Computed values

formula  symmetry  case  method  remark  result
amorphous ternary oxide containing gallium and zinc in a mole ratio of 5 to 1  -  O atom (bonded to 3 Ga at 1.87 to 1.98 Å), defect-free, melt-quenched sample 4  HSE06 on r2SCAN geometries  such values missed their lab check; a learned potential made the glass  ¹⁷O NMR quadrupolar coupling parameter C_Q 5.29 MHz
C  Fd-3m  B on C's site next to O on C's site, charge 0, spin 1/2, about Cs symmetry, nucleus: B with 3 C at 1.56 to 1.58 Å and 1 O at 1.58 Å, part of the defect, 2.81 Å from the atom with the most spin  PBEsol on HSE06 geometries  -  isotropic hyperfine parameter a for ¹¹B 0.19 MHz; dipolar hyperfine coupling T of ¹¹B (A∥ = a_iso + 2T) 1.18 MHz; nuclear quadrupole coupling constant of ¹¹B 3.42 MHz; Voronoi spin population of the atom 0.004 electrons
OsAl  Pm-3m  Ar migration by the interstitial mechanism, under 1 bar of Ar, as if the solution stayed dilute and no compound formed  PBEsol + harmonic transition-state theory on rescaled r2SCAN geometries and vibrations  not checked against measurements; the small cell strains the interstitial, raising its energy; the small cell strains the saddle, raising its energy  log₁₀[Φ/(atoms m⁻¹ s⁻¹)] at 100 °C -151.8; log₁₀[Φ/(atoms m⁻¹ s⁻¹)] at 400 °C -77.3; log₁₀[Φ/(atoms m⁻¹ s⁻¹)] at 800 °C -42.7
the reaction MoCp2Cl2(g) + 1/2 Si2H6(g) → Mo(s) + 2 CpH(g) + SiCl2(g) + 1/2 H2(g)  -  -  RPBE//rev-vdW-DF2  this method missed its lab check, putting depositions too far uphill  ZPE-uncorrected reaction energy (electronic energies only) 0.30 eV; reaction free energy at 200 °C with each gas at 1 bar -1.34 eV; reaction free energy at 300 °C with each gas at 1 bar -1.67 eV; reaction free energy at 400 °C with each gas at 1 bar -1.99 eV
a free-standing (101) film of 6 cation layers cut from tetragonal (P42/nmc) Hf0.5Zr0.5O2  -  indexed on a 3.6 × 3.6 × 5.2 Å cell, Hf and Zr in alternate planes, bare, doped with 2 Sc for Hf and 1 O vacancy per 45 Å² cell, dopants in the middle layers  PBEsol on r2SCAN+rVV10 geometries  not checked against measurements; the doped film is only metastable; includes a rearrangement of a face  Sc solution energy with bixbyite Sc2O3 as source and monoclinic HfO2 as sink 0.349 eV per Sc; vacuum-level step change abs(ΔE_vac(doped) − ΔE_vac(undoped)) 0.31 eV
β-phase Si3N4(0001) at coverages of 6.0 NH2 nm⁻² and 6.0 NH nm⁻²  -  reaction N-H* + TiBr4 → N-TiBr3* + HBr (first ligand exchange), A_cell = 1.50 nm²  transition-state theory on rev-vdW-DF2//r2SCAN+rVV10  r2SCAN+rVV10 missed its lab check on barriers; a lower path may exist  decadic logarithm of the rate of passage over the barrier (s⁻¹ per empty site) starting from gas at 1 Torr and 100 °C -1.6; decadic logarithm of the rate of passage over the barrier (s⁻¹ per empty site) starting from gas at 1 Torr and 200 °C -1.3; decadic logarithm of the rate of passage over the barrier (s⁻¹ per empty site) starting from gas at 1 Torr and 300 °C -1.1; decadic logarithm of the rate of passage over the barrier (s⁻¹ per empty site) starting from gas at 1 Torr and 400 °C -1.0; base-10 logarithm of the rate constant (in s⁻¹) for surmounting the barrier from an intermediate at 100 °C 1.8; base-10 logarithm of the rate constant (in s⁻¹) for surmounting the barrier from an intermediate at 200 °C 4.1
SiO2(101) (α-cristobalite, OSiMe3: 2.4 nm⁻², OH: 2.4 nm⁻²)  -  C atom (in a molecule with no bond to the surface; bonded to H and 2 N; C-N 1.32 to 1.34 Å) of intact adsorbed 1,2,4-triazole, at a coverage of 0.61/nm²  HSE06 ΔSCF on r2SCAN+rVV10 geometries  not checked against measurements; one of several forms of this termination  core-level C 1s binding-energy shift (relative to C bonded to H and 2 N in gaseous triazole, 1.32 and 1.34 Å from its heavy neighbours) -1.06 eV
(2×2)-O_fcc/Ir(111) at θ_O = 0.25  -  surface Ir atom (bonded to O and 9 Ir, and to Ti of the adsorbate; 1.2 Å below the adsorbate-free surface's top heavy atom; one of 2 alike) beside reacted TiI4 (split into I3Ti (on Ir and O) and I (on Ir)), at a coverage of 0.98/nm²  PBEsol ΔSCF on r2SCAN+rVV10 geometries  its lab check passed, but had no case like this; other products may be lower  BE(Ir 4f7/2) relative to the Fermi edge with single-line experimental calibration 60.64 eV; Ir 4f7/2 relative binding energy (substrate line set to zero) -0.17 eV
amorphous ternary oxide containing indium and zinc in a mole ratio of 1 to 5  -  O atom (neighbours Zn at 1.98 Å (which has 4 O), Zn at 2.00 Å (4 O), Zn at 2.11 Å (2 O), In at 2.11 Å (5 O); H at 2.30 Å; 2.3 Å from the defect) at an O vacancy with one H 2.3 Å away (charge -1; as H on metal; the missing O was bonded to 1 In and 4 Zn; the metals nearest to the vacant site are Zn at 1.5 Å, Zn at 1.7 Å, Zn at 2.0 Å, Zn at 2.4 Å and In at 2.4 Å)  r²SCAN  such values missed their lab check; a learned potential made the glass; it may ionize in a larger cell; metals trap two of the electrons, and in HSE06 such forms are almost never as stable as charge +1; the sign means little, as η is near 1  ¹⁷O NMR quadrupolar coupling parameter C_Q 2.16 MHz; asymmetry parameter η of the electric field gradient tensor 0.98
hydroxylated monoclinic HfO2(001), with 7.6 bridging OH per nm²  -  O atom (in C4H13HfN2O; bonded to H and Hf, and to Hf of the surface) of the adsorbed product of the step O-Hf(NMe2)3* + H2O → O-Hf(NMe2)2(OH)* + HNMe2 (earlier: Hf(NMe2)4 binds at O-H and loses NMe2 as HNMe2), coverage 0.95 per nm²  HSE06 ΔSCF on r2SCAN+rVV10 geometries  not checked against measurements; the product may have lower forms  O 1s BE shift from O with 2 bonded H neighbors in H2O vapor -2.96 eV
amorphous ternary oxide containing gallium and zinc in a mole ratio of 1 to 5  -  H atom (of a hydroxyl; nearest O at 1.012 and 1.54 Å; its O has Ga at 1.85 Å (which has 4 O), Zn at 1.93 Å (4 O)) at interstitial H (charge -1; as a hydroxyl; nearest metals Ga at 2.2 Å, Ga at 2.5 Å, Zn at 2.6 Å, Zn at 2.6 Å and Zn at 2.9 Å)  LAK on r2SCAN geometries  such values missed their lab check, which had only other elements; a learned potential made the glass; it may ionize in a larger cell; metals trap two of the electrons, and in HSE06 such forms are almost never as stable as charge +1  electric quadrupole coupling constant C_Q of the ²H nucleus 0.163 MHz; asymmetry parameter η of the electric field gradient tensor 0.11
all-amorphous Al2O3-on-InGa3Zn2O8 stack  -  O atom (bonded to 1 Ga at 1.82 Å, 1 Zn at 1.98 Å and 1 In at 2.08 Å; 1.6 Å from the defect's centre; 3.0 Å into the amorphous InGa3Zn2O8 from the interface) at interstitial H (charge +1; 1.6 Å into the amorphous InGa3Zn2O8 from the interface) in a stack  HSE06 ΔSCF  atoms' shifts narrowly missed their lab check; one small model of the interface  O 1s core-level shift with respect to the mean binding energy in the interior of a-InGa3Zn2O8 without the defect 0.39 eV